Calculated properties

| Compound | Space group | Method | V<sub>zz</sub>(Ca) [×10²¹ V/m²] | EFG asymmetry parameter η at the Ca site | Magnitude of C<sub>Q</sub>(Ca) [MHz] | Highest Ca NQR frequency [MHz] | V<sub>zz</sub>(Cr) [×10²¹ V/m²] | EFG asymmetry parameter η at the Cr site |
|---|---|---|---|---|---|---|---|---|
| CaCrGe<sub>3</sub> | P6<sub>3</sub>/mmc | r²SCAN | 0.49 | 0.00 | 0.487 | 0.104 | -0.28 | 0.00 |